First-principles data

compound & symmetry & theory & a-axis lattice constant [Å] & cell parameter along the b axis [Å] & c [Å] & D$_{calc}$ [g/cm3] & nearest-neighbor distance averaged over all atoms [Å] & β (conventional cell) [degrees] \\
\hline
ordered Si$_{0.5}$Ge$_{0.5}$ & P2$_1$ & r2SCAN & 11.10 & 5.550 & 11.10 & 3.914 & 2.379 & 90.01 \\